We ran hybrid DFT (HSE06) on the N<sub>i</sub>–Ta<sub>Hf</sub> complex in m-HfO<sub>2</sub> (charge +1, spin 1/2, about C1 symmetry, nucleus: N with 1 O at 1.34 Å, 1 Ta at 2.10 Å and 2 Hf at 2.20 to 2.44 Å, part of the defect and with the most spin) (remark: this charge is never the stable one) and found that its net p-electron spin within the atom's projector augmented-wave sphere is 0.366 electrons.

When an Ir<sub>i</sub> center in corundum (Al<sub>2</sub>O<sub>3</sub>) (charge 0, spin 1/2, about C1 symmetry, nucleus: O with 4 Al at 1.91 to 2.04 Å and 1 Ir at 2.36 Å, 2.36 Å from the atom with the most spin) is calculated with hybrid DFT (HSE06) (remark: this charge is never the stable one), the net p-electron spin within the atom's projector augmented-wave sphere is 0.045 electrons.